DFT results

With r2SCAN ΔSCF on r2SCAN+rVV10 geometries, we obtain for a surface Ge atom (bonded to 3 Ge, and to N of the adsorbate; 0.7 Å below the adsorbate-free surface's top heavy atom) beside intact adsorbed NH3 on bare Ge(100), with buckled dimers (p(2×2)) (coverage 0.78 per nm²) (remark: a 3p hole stands in for the 3d one) a binding energy E_b of the germanium 3d5/2 level with respect to the vacuum level of the surface without adsorbates (calibrated to one measured line) of 34.25 eV, a Ge 3d5/2 binding energy shift relative to the substrate peak of 0.45 eV, a Ge 3d5/2 CLS in the initial-state approximation, relative to the substrate peak of 0.28 eV and a final-state contribution to the Ge 3d5/2 core-level shift relative to the substrate peak of 0.17 eV.